ScCu4P2 in R-3m, (11-20) surface, 7.8 Å film
functional: PBEsol
surface energy: 1.3 J/m2

monoclinic GaIn3SbAs3 in Pm
functional: PBEsol
shear modulus (Hill average): 20.59 GPa
Young's modulus (Hill average): 49.45 GPa
highest zone-centre vibration of the computed cell: 235.6 cm⁻¹
Poisson's ratio (Hill average): 0.201
Vickers hardness (empirical estimate): 3.108 GPa
longitudinal speed of sound in a polycrystal: 3.102 km/s

Ni7Co2, (11-20) surface slab, approximately 8 Å thick, {211} in cubic notation, with copper replacing the outermost nickel
functional: HSE06
remark: doubtful
work function: 4.3 eV

monoclinic In5Te2SeS2 in C2/m, neutral S_{i}, 30-atom supercell
functional: r2SCAN+SOC
density of states within about 0.4 eV of the Fermi level: 0.318 states/eV per atom

orthorhombic Pt3CoMn4 in Pmmm
functional: r²SCAN
net moment: 2.3 μB/atom

tetragonal Cu3PdPt2 in P4/mmm
functional: EAM (force field)
elastic constant C44: 78.95 GPa
Poisson's ratio (Hill average): 0.367
longitudinal speed of sound in a polycrystal: 4.032 km/s
transverse speed of sound in a polycrystal: 1.849 km/s
elastic Debye temperature: 264.2 K

monoclinic GaAu6Mg5 in C2/m, neutral Ga_{Mg} (next to 8 Au), 24-atom supercell
functional: mBEEF
remark: doubtful
density of states within about 0.4 eV of the Fermi level: 0.315 states/eV per atom

tetragonal V2MgO4 in I41/amd, Cu_{V}, 1 of 8 replaced
functional: r²SCAN
lattice constant a: 5.861 Å
lattice constant c: 8.602 Å
mean distance from the doped site to its 6 nearest neighbours: 2.137 Å
change in volume per atom: 0.386 %

monoclinic Ga3In3S2Te4 in Cm, 2D slab, 3-layer-thick film
functional: rVV10
hole mass (harmonic mean over directions): 1.126 m_e

hexagonal Al2Ir in P-62m
functional: PET-OMAD-S (machine-learned potential)
shear modulus (Hill average): 77.02 GPa
Young's modulus (Hill average): 201.3 GPa
elastic constant C11: 297.4 GPa
elastic constant C12: 164.5 GPa
elastic constant C13: 89.36 GPa
elastic constant C33: 294.0 GPa

rhombohedral AlIn3As4 in R-3m, Sb_{In} (site 2 of 2), 1 of 12 replaced
functional: LDA
remark: doubtful: it includes the strain energy of another functional's geometry
substitution energy: 0.2 eV

Cd2STe in Pmn21, (100) surface, 13.1 Å film
functional: HSEsol
electron affinity: 4.0 eV